{"compound": "amorphous 2:1:1 indium-gallium-zinc oxide", "system": "Ga atom (neighbours O at 1.86, 1.87, 1.96 and 2.08 Å; H at 1.70 Å; nearest metal In at 3.08 Å; 1.7 Å from the defect) at an O vacancy holding two H (charge +1; as two H on metals; the missing O was bonded to 1 In, 1 Ga and 1 Zn; nearest metals Zn at 1.7 Å, Ga at 2.0 Å, In at 2.3 Å, Ga at 2.8 Å and Zn at 3.6 Å)", "method": "r2SCAN", "remark": "a learned potential made the glass; the structure isn't a minimum in HSE06; this form is never the stable one in HSE06", "l = 0 component of the spin population in the atom's PAW augmentation sphere [electrons]": 0.012, "atomic p spin population (PAW sphere) [electrons]": 0.027, "local d spin magnetization in the PAW sphere [electrons]": 0.014}
{"compound": "amorphous 2:3:1 indium-gallium-zinc oxide", "system": "Zn atom (neighbours O at 1.95, 2.00, 2.01 and 2.03 Å; nearest metal Zn at 2.71 Å; 4.12 Å from the defect) at an O vacancy (charge +1; the missing O was bonded to 1 In and 2 Ga; nearest metals Ga at 1.8 Å, In at 2.1 Å, Ga at 2.6 Å, Ga at 3.4 Å and Ga at 3.7 Å)", "method": "LAK on r2SCAN geometries", "remark": "a learned potential made the glass; this form is never the stable one in HSE06", "l = 0 component of the spin population in the atom's PAW augmentation sphere [electrons]": 0.003, "atomic p spin population (PAW sphere) [electrons]": 0.001, "local d spin magnetization in the PAW sphere [electrons]": 0.000}
{"compound": "amorphous ternary oxide containing indium and gallium in a mole ratio of 2 to 1", "system": "Ga atom (neighbours O at 1.84, 1.88 and 1.89 Å; nearest metal Ga at 3.13 Å; 1.81 Å from the defect) with the most spin in its sphere at an O vacancy (charge +1; the missing O was bonded to 2 In and 2 Ga; nearest metals Ga at 1.8 Å, In at 2.5 Å, Ga at 2.6 Å, In at 2.8 Å and Ga at 3.4 Å)", "method": "LAK on r2SCAN geometries", "remark": "a learned potential made the glass; it may ionize in a larger cell; this form is never the stable one in HSE06", "l = 0 component of the spin population in the atom's PAW augmentation sphere [electrons]": 0.135, "atomic p spin population (PAW sphere) [electrons]": 0.109, "local d spin magnetization in the PAW sphere [electrons]": 0.003}
{"compound": "amorphous 1:1:2 indium-gallium-zinc oxide", "system": "Ga atom (neighbours O at 1.78, 1.80 and 1.81 Å; nearest metal In at 2.99 Å; 1.8 Å from the defect) at an O vacancy (charge +1; the missing O was bonded to 1 In and 2 Ga; nearest metals Ga at 1.8 Å, Ga at 1.8 Å, In at 2.3 Å, Zn at 3.1 Å and Ga at 3.4 Å)", "method": "LAK on r2SCAN geometries", "remark": "a learned potential made the glass; this form is never the stable one in HSE06", "l = 0 component of the spin population in the atom's PAW augmentation sphere [electrons]": 0.022, "atomic p spin population (PAW sphere) [electrons]": 0.051, "local d spin magnetization in the PAW sphere [electrons]": 0.016}
{"compound": "a-InGaZnO4 model prepared by cooling at 3 K/ps", "system": "Zn atom (neighbours O at 1.89, 1.98, 2.05 and 2.13 Å; nearest metal In at 2.83 Å; 2.56 Å from the defect) at interstitial H (charge 0; as H on metal; nearest metals Zn at 1.8 Å, Ga at 2.2 Å, Zn at 2.4 Å, Zn at 2.6 Å and Ga at 2.7 Å)", "method": "HSE06 on r2SCAN geometries", "remark": "a learned potential made the glass; this form is never the stable one in HSE06", "l = 0 component of the spin population in the atom's PAW augmentation sphere [electrons]": -0.003, "atomic p spin population (PAW sphere) [electrons]": -0.003, "local d spin magnetization in the PAW sphere [electrons]": 0.002}
{"compound": "amorphous 1:1:4 indium-gallium-zinc oxide", "system": "In atom (neighbours O at 2.15, 2.16, 2.18, 2.23, 2.24 and 2.38 Å; nearest metal Ga at 3.04 Å; 5.19 Å from the defect) at an O vacancy (charge +1; the missing O was bonded to 1 In, 1 Ga and 1 Zn; nearest metals In at 1.9 Å, Zn at 2.2 Å, Ga at 2.8 Å, Zn at 3.1 Å and Zn at 3.3 Å)", "method": "LAK on r2SCAN geometries", "remark": "a learned potential made the glass; it may ionize in a larger cell; this form is never the stable one in HSE06", "l = 0 component of the spin population in the atom's PAW augmentation sphere [electrons]": 0.004, "atomic p spin population (PAW sphere) [electrons]": 0.001, "local d spin magnetization in the PAW sphere [electrons]": 0.000}
{"compound": "amorphous 1:3:2 indium-gallium-zinc oxide", "system": "Zn atom (neighbours O at 1.92, 1.92 and 1.97 Å; H at 1.80 and 1.92 Å; nearest metal Zn at 2.94 Å; 1.8 Å from the defect) at an O vacancy holding two H (charge +1; as two H on metals; the missing O was bonded to 1 In, 1 Ga and 2 Zn; nearest metals Ga at 1.7 Å, Zn at 1.9 Å, Zn at 2.3 Å, In at 2.8 Å and Zn at 3.5 Å)", "method": "HSE06 on r2SCAN geometries", "remark": "a learned potential made the glass; this form is never the stable one in HSE06", "l = 0 component of the spin population in the atom's PAW augmentation sphere [electrons]": -0.002, "atomic p spin population (PAW sphere) [electrons]": 0.016, "local d spin magnetization in the PAW sphere [electrons]": 0.041}
{"compound": "amorphous In-Ga-Zn oxide (In:Ga:Zn = 5:1:3)", "system": "O atom (neighbours Ga at 1.80 Å (which has 4 O), In at 2.13 Å (5 O), In at 2.15 Å (5 O); 3.21 Å from the defect) at an O vacancy (charge +1; the missing O was bonded to 3 In and 1 Zn; nearest metals Zn at 1.8 Å, In at 2.1 Å, In at 2.2 Å, In at 2.8 Å and Zn at 3.0 Å)", "method": "HSE06 on r2SCAN geometries", "remark": "a learned potential made the glass; it may ionize in a larger cell; this form is never the stable one in HSE06", "l = 0 component of the spin population in the atom's PAW augmentation sphere [electrons]": 0.008, "atomic p spin population (PAW sphere) [electrons]": 0.028}